DFT results

Compound	Case	Method	Remark	Electronic energy change of the reaction, ΔE [eV]	Reaction free energy at 200 °C with each gas at 1 bar [eV]	Reaction free energy at 300 °C with each gas at 1 bar [eV]	Reaction free energy at 400 °C with each gas at 1 bar [eV]
reaction MoCp2Cl2(g) + 5/7 (CH3)3CNH2(g) → Mo(s) + 16/7 CpH(g) + 5/7 CH3CN(g) + 2 HCl(g)	-	rev-vdW-DF2	this method missed its lab check, putting depositions too far uphill	3.49	0.57	0.05	-0.46
reaction Ir(cod)Cp(g) + 67/2 N2O(g) → Ir(s) + 12 CO2(g) + CO(g) + 67/2 N2(g) + 17/2 H2O(g)	cod: 1,5-cyclooctadiene	RPBE//rev-vdW-DF2	this method missed its lab check, putting depositions too far uphill	-81.55	-98.13	-101.26	-104.45
reaction NiCp(NO)(g) + 2 SiH3CH3(g) → NiSi2(s) + 3/4 CpH(g) + 5/8 C2H2(g) + HCN(g) + CO(g) + 41/8 H2(g)	-	optB88-vdW//rev-vdW-DF2	this method missed its lab check, putting depositions too far uphill	2.25	-1.67	-2.35	-3.04
reaction 3/2 ScCp2Cl(g) → Sc(s) + 1/2 ScCl3(g) + 15/2 C2H2(g)	-	rev-vdW-DF2	this method missed its lab check, putting depositions too far uphill	20.14	14.11	12.99	11.88
the reaction Ni(iPr-dad)2(g) + 10/3 (CH3)2NNH2(g) → Ni(s) + 32/3 CH3NCH2(g) + 4/3 CH4(g)	iPr-dad: 1,4-diisopropyl-1,4-diazabutadiene	rev-vdW-DF2	this method missed its lab check, putting depositions too far uphill	6.08	-1.42	-2.78	-4.13
the reaction ZrCpCl3(g) + 2 SiH3N(CH3)2(g) → ZrSi2(s) + CpH(g) + 2 CH3NCH2(g) + 2 H2(g) + 3 HCl(g)	-	rev-vdW-DF2	this method missed its lab check, putting depositions too far uphill	6.13	2.72	2.10	1.48
WCl5(g) + 5 SiH(CH3)3(g) → W(s) + 5 SiCl(CH3)3(g) + (5/2) H2(g)	-	rev-vdW-DF2	this method missed its lab check, putting depositions too far uphill	-4.44	-5.09	-5.21	-5.34
reaction 2 NiCp(NO)(g) + 3 AlI3(g) + 21/2 H2(g) → Ni2Al3(s) + 2 CpH(g) + 2 NH3(g) + 2 H2O(g) + 9 HI(g)	-	r²SCAN+rVV10//rev-vdW-DF2	this method missed its lab check, putting depositions too far uphill	-1.89	-1.25	-1.29	-1.31
the reaction Sc(N(CH3)2)3(g) + SiH3Cl(g) → ScSi(s) + 3 CH3NCH2(g) + 5/2 H2(g) + HCl(g)	-	rev-vdW-DF2	this method missed its lab check, putting depositions too far uphill	3.36	0.05	-0.53	-1.12
the reaction Al(C2H5)3(g) + 1/3 [CuCl]3(g) → Cu(s) + Al(C2H5)2Cl(g) + 1/2 C2H4(g) + 1/2 C2H6(g)	-	r²SCAN+rVV10//rev-vdW-DF2	this method missed its lab check, putting depositions too far uphill	-1.50	-1.86	-1.94	-2.01
reaction Ni(s) + N2O(g) → NiO(s) + N2(g)	-	rev-vdW-DF2	not checked against measurements	-1.77	-1.77	-1.76	-1.76
the reaction ZrCpCl3(g) + 99/16 [Al(CH3)2Cl]2(g) → ZrAl3(s) + 17/4 Al(CH3)2Cp(g) + 41/8 AlCl3(g) + 65/4 H2(g)	-	RPBE//rev-vdW-DF2	this method missed its lab check, putting depositions too far uphill	17.94	5.10	3.03	0.96
reaction Ti(CH3)Cl3(g) + 7 SiH3Cl(g) → TiSi2(s) + 5 SiCl2(g) + 10 H2(g) + CH4(g)	-	rev-vdW-DF2	this method missed its lab check, putting depositions too far uphill	5.15	0.20	-0.73	-1.67
the reaction 2/3 ScSi(s) + SiH2Cl2(g) → 2/3 ScCl3(s) + 5/3 Si(s) + H2(g)	-	optB88-vdW//rev-vdW-DF2	not checked against measurements	-2.21	-1.95	-1.89	-1.84
the reaction TaH3Cp2(g) + 4 SiH3Cl(g) → TaSi2(s) + 2 CpH(g) + 2 SiH2Cl2(g) + 9/2 H2(g)	-	RPBE//rev-vdW-DF2	this method missed its lab check, putting depositions too far uphill	-0.79	-2.85	-3.26	-3.68
reaction MoCl5(g) + 9 SiH2I2(g) → MoSi2(s) + 9/2 SiI4(g) + 5/2 SiCl2(g) + 9 H2(g)	-	RPBE//rev-vdW-DF2	this method missed its lab check, putting depositions too far uphill	-0.53	-3.49	-4.02	-4.57
the reaction Pt(acac)2(g) → Pt(s) + 3 C2H4(g) + 4 CO(g) + H2(g)	acac: acetylacetonate	RPBE//rev-vdW-DF2	this method missed its lab check, putting depositions too far uphill	4.39	-1.55	-2.63	-3.71
reaction 11/4 Hf(N(CH3)2)4(g) + 1/2 Si2Cl6(g) → Hf2Si(s) + 3/4 HfCl4(g) + 11 CH3NCH2(g) + 11/2 H2(g)	-	optB88-vdW//rev-vdW-DF2	this method missed its lab check, putting depositions too far uphill	14.64	3.38	1.42	-0.54
CoH(PF3)4(g) + 2 SiCl4(g) + 7/2 H2(g) → CoSi2(s) + 4 PF3(g) + 8 HCl(g)	-	rev-vdW-DF2	this method missed its lab check, putting depositions too far uphill	6.61	2.12	1.25	0.38
reaction Ru(hfac)2(CO)2(g) + 6 N2O(g) → Ru(s) + 5 CF2O(g) + 7 CO(g) + 6 N2(g) + 2 HF(g)	hfac: hexafluoroacetylacetonate	RPBE//rev-vdW-DF2	this method missed its lab check, putting depositions too far uphill	-9.27	-20.49	-22.60	-24.71
overall reaction TiBr4(g) + 3 SiH3N(CH3)2(g) = TiSi(s) + 3 HN(CH3)2(g) + 2 SiBr2(g) + 3 H2(g)	-	rev-vdW-DF2	this method missed its lab check, putting depositions too far uphill	3.50	1.08	0.58	0.09
reaction RuCl2(CO)3(g) + 5/2 AlH(CH3)2(g) → RuAl(s) + 5/4 Al(CH3)2Cl(g) + 1/4 AlCl3(g) + 3 CO(g) + 5/2 CH4(g)	-	rev-vdW-DF2	this method missed its lab check, putting depositions too far uphill	-4.08	-5.77	-6.14	-6.50
the reaction 5 Ti(C6H6)2(g) + 3/2 Si3H8(g) → Ti5Si3(s) + 10 C6H6(g) + 3 H2(g) + 3/2 SiH4(g)	-	r²SCAN+rVV10//rev-vdW-DF2	this method missed its lab check, putting depositions too far uphill	-6.35	-10.96	-11.90	-12.83
reaction NiCp(NO)(g) + 2 AlI3(g) + 4 H2(g) → NiAl(s) + AlCp(g) + 1/2 N2(g) + H2O(g) + 6 HI(g)	-	r²SCAN+rVV10//rev-vdW-DF2	this method missed its lab check, putting depositions too far uphill	2.69	1.53	1.29	1.05